crystal; system; functional; remark; result
F-terminated Si(100)-(2×1), one F per dimer atom; "etch step F2(g) → F (on a further Si and a further Si) + F (on a further Si), with the surface's Si-Si parted (the first reaction of F2 near the Ge-Si back bond of (*Si)GeF3; once the site has reacted with 2 F2; Ge in place of the reacting Si atom), 1.18 nm² surface cell"; transition-state theory on HSE06-D3(BJ)//r²SCAN+rVV10; "r2SCAN+rVV10 missed its lab check on barriers; another bond may react more easily; the saddle may be that of another motion"; "log10 of the rate per empty site in s⁻¹ for gas-phase reactant at 1 Torr crossing the barrier at 25 °C 1.7; log10 of the rate per empty site in s⁻¹ for gas-phase reactant at 1 Torr crossing the barrier at 250 °C 2.4; log10 of the rate per empty site in s⁻¹ for gas-phase reactant at 1 Torr crossing the barrier at 600 °C 2.9"
α-cristobalite SiO2(101), θ(F) = 4.9 nm⁻²; ligand transfer F* + SiHCl(CH3)2 → Cl* + SiHF(CH3)2, which hands Cl to a top Si atom (originally bonded to 3 O and 1 F), 1.63 nm² surface cell; transition-state theory on ωB97M-V//r²SCAN+rVV10 with a CCSD(T) cluster correction; r2SCAN+rVV10 missed its lab check on barriers; "log10 of the rate per empty site in s⁻¹ for gas-phase reactant at 1 Torr crossing the barrier at 150 °C -19.9; log10 of the rate per empty site in s⁻¹ for gas-phase reactant at 1 Torr crossing the barrier at 250 °C -16.0; log10 of the rate per empty site in s⁻¹ for gas-phase reactant at 1 Torr crossing the barrier at 350 °C -13.3; log10 of the unimolecular rate constant in s⁻¹ at 150 °C, adsorbed state to transition state -12.9; log10 of the unimolecular rate constant in s⁻¹ at 250 °C, adsorbed state to transition state -8.2; log10 of the unimolecular rate constant in s⁻¹ at 350 °C, adsorbed state to transition state -5.0"